With r2SCAN meta-GGA, we obtain for the (001) face of orthorhombic Ba2P2O7 (Ba termination above 2 O) an outward relaxation of surface Ba atoms relative to the slab center of -0.63 angstrom.
Calculations on the (31-1) face of monoclinic Mo2Ti2C3 (space group C2/m) (Mo2Ti2C3 termination above Mo2Ti2C3) with r2SCAN meta-GGA yield an outward relaxation of surface C atoms relative to the slab center of 0.09 angstrom and an outward relaxation of surface Ti atoms relative to the slab center of -0.08 angstrom.
Calculations on the (211) face of cubic SnZnZr6 (space group Pm-3) (2 Zr termination above Zr2ZnSn) with r2SCAN meta-GGA yield an outward relaxation of surface Zr atoms relative to the slab center of -0.24 angstrom.
With r2SCAN+rVV10, we obtain for the (100) surface of Yb2GeSe4 (space group P21/m) (ending in Ge (out of YbGe) over 2 Se, Yb (out of YbGe) and Yb) an outward relaxation of surface Ge atoms relative to the slab center of 0.03 angstrom.
With r2SCAN meta-GGA, we obtain for the (111) face of Heusler InAu2Y (a half-occupied layer of In termination above Au) an outward relaxation of surface In atoms relative to the slab center of -0.26 angstrom.
Calculations on the (10-10) face of wadeite-type TiRb2Si3O9 (a half-occupied layer of O termination above O) with r2SCAN meta-GGA yield an outward relaxation of surface O atoms relative to the slab center of -0.29 angstrom.
Calculations on the (0001) face of rhombohedral Sn4As3 (space group R-3m) (Sn termination above As) with r2SCAN+rVV10 yield an outward relaxation of surface Sn atoms relative to the slab center of 0.08 angstrom.
With r2SCAN+rVV10, we obtain for the (102) surface of beta-V2O5 (space group P21/m) (ending in O over V, O, O, O, 2 O, 2 V, 2 O, V and O) an outward relaxation of surface O atoms relative to the slab center of -0.10 angstrom.
With r2SCAN meta-GGA, we obtain for the (001) face of orthorhombic Rh5Sr2B4 (space group Fmmm) (a half-occupied layer of Rh termination above Sr) an outward relaxation of surface Rh atoms relative to the slab center of -0.14 angstrom.
Calculations on the (210) face of cubic BiRb3Se3 (space group P2_13) (Bi termination above Rb) with r2SCAN+rVV10 yield an outward relaxation of surface Bi atoms relative to the slab center of 0.32 angstrom.
With r2SCAN meta-GGA, we obtain for the (101) face of tetragonal Pd2Ta3 (space group I4/mmm) (a half-occupied layer of Ta termination above Pd, Ta and Ta) an outward relaxation of surface Ta atoms relative to the slab center of -0.21 angstrom.
Calculations on the (51-1) surface of Mg8AgZn2 (space group C2/m) (ending in Zn over 2 Mg) with r2SCAN meta-GGA yield an outward relaxation of surface Zn atoms relative to the slab center of -0.41 angstrom.
Calculations on the (21-1) surface of Pd5Se (space group C2/m) (ending in Pd over Pd3Se) with r2SCAN meta-GGA yield an outward relaxation of surface Pd atoms relative to the slab center of -0.07 angstrom.
With r2SCAN+U+rVV10, we obtain for the (111) face of triclinic AuCoF6 (space group P-1) (F (out of CoAuF2) termination above a half-occupied layer of F, a half-occupied layer of F, CoAuF (out of CoAuF2) and 2 F) an outward relaxation of surface F atoms relative to the slab center of -0.03 angstrom.
With r2SCAN meta-GGA, we obtain for the (112) face of D022 Ni3Ta (space group I4/mmm) (Ni3Ta termination above Ni3Ta) an outward relaxation of surface Ni atoms relative to the slab center of -0.03 angstrom and an outward relaxation of surface Ta atoms relative to the slab center of -0.08 angstrom.
With r2SCAN+U, we obtain for the (001) face of monoclinic SrNi2(PO4)2·2H2O (space group C2/m) (a half-occupied layer of Ni termination above OH) an outward relaxation of surface Ni atoms relative to the slab center of -1.51 angstrom.